Computed values

## Ga2CO in P-4m2
GGA-PBEsol results
elastic stiffness constant C13: 113.7 GPa
elastic stiffness constant C33: 176.4 GPa
elastic stiffness constant C44: 113.1 GPa
Poisson's ratio from the Hill-averaged bulk and shear moduli: 0.260
aggregate compressional wave velocity VP: 6.785 km s⁻¹
polycrystalline transverse sound velocity: 3.862 km s⁻¹

## ZnMg3S2Te2 in R3m
N12 results
remark: doubtful: it includes the strain energy of another functional's geometry
E_form: -0.81 eV atom⁻¹

## Al2In4NSb5 in Pm
r2SCAN+SOC results
electronic density of states near the Fermi level (within about 0.4 eV): 0.137 states/eV per atom

## Zn5S4Te in P3m1, -1% axial strain in the [1-100] direction
HSE06 results
mean atomic volume: 21.6 A^3/atom

## AgNiSr2Si6 in Amm2
MACE-MPA-0 (machine-learned potential) results
E_form: -0.34 eV atom⁻¹

## Pd7Ni2 in Fmmm
HSE06 results
magnetization M: 0.51 μB/atom

## PtSnHf2Se8 in P2/m, -2.4% axial strain in the [100] direction
SCAN+rVV10 results
electronic density of states near the Fermi level (within about 0.4 eV): 0.198 states/eV per atom

## Mn3Fe in Pm-3m
r²SCAN results
electronic density of states near the Fermi level (within about 0.4 eV): 1.406 states/eV per atom
Hill shear modulus: 150.8 GPa
Hill Young's modulus EH: 389.6 GPa
Poisson's ratio from the Hill-averaged bulk and shear moduli: 0.291
aggregate compressional wave velocity VP: 7.594 km s⁻¹
polycrystalline transverse sound velocity: 4.120 km s⁻¹

## SnSiSe4 in P-1
rVV10 results
remark: doubtful: it relaxed to a cell whose proportions differ from the given one's by over 8%
mean atomic volume: 24.8 A^3/atom

## ZrBa2Li2S5 in C2/m, (001)-plane biaxial strain: +0.5%
r²SCAN results
lattice parameter a: 13.72 Å
unit-cell parameter b: 4.048 Å
cell parameter along the c axis: 9.673 Å
crystal density: 3.798 g/cm3
mean NN distance: 2.552 Å
shortest Zr–X distance (X in the first shell): 2.534 Å

## RhNbBaAs2 in I-4m2
AM05 results
mean atomic volume: 22.0 A^3/atom

## GaAlCo4Fe2C2 in I4/mmm
GGA-PBEsol results
E_form: -0.22 eV atom⁻¹